Calculated properties

r2SCAN molecular dynamics gives the recoil ejection of H2O from the surface of (0001) surface of α-quartz SiO₂ bearing 9.7 geminal silanols per nm², with 4.2 HCl per nm² added (single 7.016 eV recoil event, entire H₂O fragment knocked perpendicularly away from the surface, initially held by 1 O–Si bond with its O atom 3.30 Å lower than the highest atom, lateral cell area 1.44 nm², 0 K) (remark: may be off, as the trajectory didn't conserve energy well) a maximum retarding force on the recoiling H₂O fragment of 6.99 eV/Å, an outward z-displacement of H₂O at the point of maximum force of 0.70 Å, a H₂O desorption angle, measured from the normal as it comes clear of 19 deg, an in-plane COM kinetic energy of the outgoing H₂O as it escapes the surface of 0.06 eV, a kinetic part of the H₂O rovibrational energy at escape of 0.72 eV and an instantaneous kinetic energy of the substrate atoms as the H₂O breaks clear of 1.51 eV.